Task: estimate the r2SCAN+rVV10 result for a 5-layer stack of H-MoTe2 in AbA CaC AbA BcB CaC stacking (atomic planes listed from the bottom, A/B/C for anions and a/b/c for cations) (remark: not checked against measurements).
Answer: ⟨φ⟩_2 − ⟨φ⟩_1 (layer averages of the electrostatic potential at the atoms, numbered from the lowest layer) 55.6 mV, areal density of electrons transferred upward from layer 1 to layer 2 -1.66 ×10¹² cm⁻², ⟨φ⟩_3 − ⟨φ⟩_2 (layer averages of the electrostatic potential at the atoms, numbered from the lowest layer) -51.3 mV, areal density of electrons transferred upward from layer 2 to layer 3 1.60 ×10¹² cm⁻², ⟨φ⟩_4 − ⟨φ⟩_3 (layer averages of the electrostatic potential at the atoms, numbered from the lowest layer) -54.3 mV and areal density of electrons transferred upward from layer 3 to layer 4 1.59 ×10¹² cm⁻²

Task: estimate the LDA result for 4-layer GaSe with AbbA BccB CaaC BccB stacking (atomic planes listed from the bottom, A/B/C for anions and a/b/c for cations) (remark: not checked against measurements).
Answer: ⟨φ⟩_2 − ⟨φ⟩_1 (layer averages of the electrostatic potential at the atoms, numbered from the lowest layer) -21.3 mV, ⟨φ⟩_3 − ⟨φ⟩_2 (layer averages of the electrostatic potential at the atoms, numbered from the lowest layer) -32.1 mV and ⟨φ⟩_4 − ⟨φ⟩_3 (layer averages of the electrostatic potential at the atoms, numbered from the lowest layer) 23.3 mV

Q: What does LDA give for a 4-layer GaS slab in the AbbA/BccB/CbbC/BccB stacking order (atomic planes listed from the bottom, A/B/C for anions and a/b/c for cations) (remark: not checked against measurements)?
A: The ⟨φ⟩_2 − ⟨φ⟩_1 (layer averages of the electrostatic potential at the atoms, numbered from the lowest layer) is -17.5 mV, the ⟨φ⟩_3 − ⟨φ⟩_2 (layer averages of the electrostatic potential at the atoms, numbered from the lowest layer) is 1.0 mV and the ⟨φ⟩_4 − ⟨φ⟩_3 (layer averages of the electrostatic potential at the atoms, numbered from the lowest layer) is -6.3 mV.

Q: What does rev-vdW-DF2 with spin-orbit coupling give for 6-layer WS₂ stacked as AbA BcB CaC AbA CaC BcB (anion sites upper case, cation sites lower case) (atomic planes listed from the bottom, A/B/C for anions and a/b/c for cations) (remark: not checked against measurements)?
A: The ⟨φ⟩_2 − ⟨φ⟩_1 (layer averages of the electrostatic potential at the atoms, numbered from the lowest layer) is -51.6 mV, the ⟨φ⟩_3 − ⟨φ⟩_2 (layer averages of the electrostatic potential at the atoms, numbered from the lowest layer) is -60.6 mV, the ⟨φ⟩_4 − ⟨φ⟩_3 (layer averages of the electrostatic potential at the atoms, numbered from the lowest layer) is -59.7 mV, the ⟨φ⟩_5 − ⟨φ⟩_4 (layer averages of the electrostatic potential at the atoms, numbered from the lowest layer) is 59.6 mV and the ⟨φ⟩_6 − ⟨φ⟩_5 (layer averages of the electrostatic potential at the atoms, numbered from the lowest layer) is 51.7 mV.